| Compound | Space group | System | observed | Functional | Remark | Average electron effective mass [m0] |
|---|---|---|---|---|---|---|
| wurtzite aluminum nitride | P63mc | -0.5% biaxial strain in the (10-10) plane | - | MS2 | - | 0.29 |
| HfGeSi2O8 | P3m1 | - | - | AM05 | - | 0.79 |
| LuAlN2 | I41/amd | - | - | PBE | doubtful | 0.32 |
| ordered In0.4Al0.6As | R3m | - | - | PBE | - | 0.05 |
| SrPbZrTiO6 | Pmm2 | +3% uniaxial strain along [001] | - | PBE | doubtful | 0.88 |
| CdZnF4 | - | sheet, +2.4% uniaxial strain along a shortest lattice vector | - | PW91 | - | 0.56 |
| ordered Si0.5Sn0.5 | P3m1 | -0.5% biaxial strain in the (0001) plane | - | LDA | - | 0.20 |
| MgZn5S6 | R3 | - | - | PBE | - | 0.19 |
| portlandite CaH2O2 | - | -0.75% biaxial strain in the (0001) plane | - | rSCAN | - | 0.49 |
| NaLiNb2O6 | R3 | -2% biaxial strain in the (0001) plane | - | PBEsol | - | 1.27 |
| Cs2MnSe2 | Ibam | on the lattice of Cs2MnTe2 | - | PBEsol | - | 0.22 |
| ZrGe2SiO8 | C2/m | - | - | LDA | - | 0.43 |
| MgSnO2 | P4mm | - | - | PBE+D3 | - | 0.50 |
| ordered MgBr1.5Cl0.5 | - | 2D form | - | r2SCAN | - | 0.37 |
| SiO2 | P6222 | - | SiO2 (amorphous): electron mass 0.5 m_e (film, tunnelling effective mass, thermally grown thin oxide, Fowler-Nordheim tunnelling) | r2SCAN+D4 | - | 0.53 |
| TaNbO5 | P21/m | -1.5% biaxial strain in the (001) plane | - | PBEsol | - | 0.51 |
| gold monoiodide (AuI) | - | 2D form | - | revPBE+D3(BJ) | doubtful: it relaxed to a cell whose proportions differ from the given one's by over 8% | 1.06 |
| monoclinic zirconium dioxide | - | +3% biaxial strain in the (001) plane | - | PBEsol | doubtful | 1.55 |
| CsRbBi2F8 | P2/m | +1% biaxial strain in the (010) plane | - | PBEsol | doubtful | 1.21 |
| Mg3Zn4S2Se5 | R3m | +2.25% shear strain between [1-100] and [0001] | - | PBE | - | 0.15 |
| ordered Sc0.75In0.25N | P-43m | -0.5% biaxial strain in the (111) plane | - | rev-vdW-DF2 | - | 0.32 |
| ordered Ga0.5Al0.5N | P3m1 | -0.5% biaxial strain in the (0001) plane | - | r2SCAN | - | 0.24 |
| Li2TaSbO6 | R-3 | - | - | PBE | - | 0.66 |
| ferroelectric LN | - | +2.4% uniaxial strain along [0001], other dimensions held | - | PBE | doubtful | 1.17 |